Task: estimate the r2SCAN+SOC result for HfZr6In in Amm2 (+1.6% uniaxial strain along [001], other dimensions held).
Answer: density of states within about 0.4 eV of the Fermi level 1.173 states/eV per atom

Q: What does r2SCAN meta-GGA give for tetragonal Ti2InAl in #123 (-0.8% biaxial strain in the (100) plane)?
A: The lattice constant c is 8.276 Å, the density is 5.705 g/cm³, the mean distance to the nearest neighbour is 2.812 Å, the shortest distance from In to its first shell of neighbours is 2.872 Å, the longest distance from In to its first shell of neighbours is 3.029 Å and the strain normal to the (100) plane is 0.453 %.

Q: What does r2SCAN meta-GGA give for tetragonal La2Pd4P3 in #119?
A: The bulk modulus is 128 GPa.

Q: What does r2SCAN meta-GGA give for Pb2SeS3 in Pmc21?
A: The volume is 24.7 Å³ per atom.

Q: What does r2SCAN+D3(BJ) give for ZrTiSe2S2 in P2/m (+0.75% biaxial strain in the (100) plane)?
A: The volume is 22.6 Å³ per atom.

Q: What does r2SCAN+D3(BJ) give for triclinic C24H12Cl4N4O2S8 in #2 (at 3 GPa)?
A: The density of states within about 0.4 eV of the Fermi level is 0.069 states/eV per atom.

Task: estimate the SOGGA result for trigonal Mg5ZnS2Te4 in #156.
Answer: bulk modulus 44 GPa

Task: estimate the GGA-PBEsol result for hexagonal Zr3N in #182 (on the lattice of Ti3N).
Answer: computed band gap 0.00 eV

Task: estimate the DFT-LDA result for monoclinic CoTeCl in #11.
Answer: hole mass (harmonic mean over directions) 1.930 m_e

Task: estimate the MGGAC result for tetragonal MgCoPt2B in #123 (on the lattice of MgCoNi2B).
Answer: density of states within about 0.2 eV of the Fermi level 0.373 states/eV per atom, spin polarisation near the Fermi level -23.55 % and largest spin moment on one atom 1.221 μB

Task: estimate the mBEEF result for orthorhombic SnGe3STeSe2 in #38 (remark: doubtful: it includes the strain energy of another functional's geometry).
Answer: energy relative to the Pm order with 62% unlike pairs 12.29 meV/atom

Q: What does r2SCAN meta-GGA give for orthorhombic Nb2CrSi6 in #21?
A: The density is 5.492 g/cm³, the mean distance to the nearest neighbour is 2.503 Å, the lattice constant a is 4.633 Å, the lattice constant b is 8.206 Å, the lattice constant c is 6.463 Å and the mean distance from the Nb site to its 10 nearest neighbours is 2.661 Å.

Task: estimate the HSE06 hybrid DFT result for trigonal HfV2SiC4 in #156 (at 4 GPa).
Answer: density of states within about 0.2 eV of the Fermi level 0.225 states/eV per atom

Task: estimate the revTPSS result for Na2RuBr6 in R-3 (remark: doubtful: it includes the strain energy of another functional's geometry).
Answer: energy of formation -0.90 eV per atom

Task: estimate the PET-OMAD-S (machine-learned potential) result for hexagonal HfRuGe in #187.
Answer: shear modulus (Hill average) 61.96 GPa, Young's modulus (Hill average) 166.7 GPa, elastic constant C11 309.3 GPa, elastic constant C12 199.4 GPa, elastic constant C13 93.10 GPa and elastic constant C33 261.7 GPa

Q: What does PET-OMat-S (machine-learned potential) give for PdNi3Au3In5 in P3m1 (remark: without LO-TO splitting)?
A: The top optical phonon is 233 cm⁻¹.